[LDA] trigonal ordered W0.5Mo0.5Te2 (P-3m1), -1.6% (0001) biaxial strain: electron effective mass m* = 0.44 m_0